Simulation summary

bixbyite In2O3 [Ia-3], Mo on In's site, charge +2, spin 1/2, on the In site with 6 O at a mean 2.19 Å, about C2 symmetry, nucleus: In with 6 O at 2.10 to 2.44 Å, 3.44 Å from the atom with the most spin, mean of 2 alike by DD-PBE0 on HSE06 geometries (remark: the isotropic part lacks core polarization) => ¹¹⁵In isotropic hyperfine constant 33.3 MHz, ¹¹⁵In anisotropic HF coupling A_aniso (A∥ = A_iso + 2A_aniso) 0.58 MHz
zinc-blende InP, In_P, charge +1, spin 3/2, about Td symmetry, nucleus: In with 4 P at 2.55 to 2.57 Å, 6.49 Å from the atom with the most spin, mean of 12 alike by r²SCAN on HSE06 geometries (remark: the isotropic part lacks core polarization; in a test radical the isotropic part was over 25% off the all-electron value) => ¹¹⁵In isotropic hyperfine constant 18.7 MHz, ¹¹⁵In anisotropic HF coupling A_aniso (A∥ = A_iso + 2A_aniso) 2.52 MHz